Calculated properties

## bare α-Al2O3(0001), reaction WCl5 → WCl4* + Cl* (dissociative adsorption), computational cell spanning 1.37 nm^2
r2SCAN+rVV10 results
d(W–O) of the new bond in the product: 1.99 Å
d(Cl–Al) of the new bond in the product: 2.14 Å

## amorphous phase of In-Ga-Zn-O with 5:1:3 cation stoichiometry, O atom (neighbours Ga at 1.86 Å (which has 4 O), Zn at 1.97 Å (4 O), In at 2.19 Å (5 O), In at 2.35 Å (6 O); 3.06 Å from the defect) at an O vacancy with one H 2.4 Å away (charge 0; as H on metal; the missing O was bonded to 2 In, 1 Ga and 1 Zn; the metals nearest to the vacant site are In at 2.0 Å, In at 2.0 Å, In at 2.6 Å, In at 3.3 Å and Ga at 3.5 Å)
LAK on r2SCAN geometries results
remark: not checked against measurements; a learned potential made the glass; the structure isn't a minimum in HSE06; it may ionize in a larger cell; this form is never the stable one in HSE06
¹⁷O isotropic hyperfine coupling constant: -42.5 MHz
smallest-magnitude principal value of the ¹⁷O hyperfine tensor: -34.8 MHz
¹⁷O hyperfine principal value (intermediate in magnitude): -35.0 MHz
largest-magnitude principal value of the ¹⁷O hyperfine tensor: -57.7 MHz

## Si2Cl6 adsorbed on Br-precovered (5.9 nm⁻²) Si-terminated Mo3Si(110), periodic surface cell of 1.35 square nanometres
optB88-vdW//rev-vdW-DF2 results
remark: the same calculation in rev-vdW-DF2 missed its lab check on clean surfaces; it binds differently on the clean surface
ΔE_ads relative to the clean surface (positive = weaker adsorption): 0.15 eV

## reaction Ti(CH3)2Cp2* + H* → Ti(CH3)Cp2* + CH4* on Si-terminated C54-TiSi2(111) precovered with 13.2 H per nm², periodic surface cell of 1.82 square nanometres
optB88-vdW//rev-vdW-DF2 results
remark: the same calculation in rev-vdW-DF2 missed its lab check on clean surfaces' barriers; the layer has a lower arrangement that the search missed; the surface itself rearranges; the search may have missed a lower arrangement of the layer; may include a further rebuilding of the surface; only an estimate, as no saddle converged; the clean surface's cell may differ in width
ΔEa,app (covered − clean), with gas-phase reference states: 0.10 eV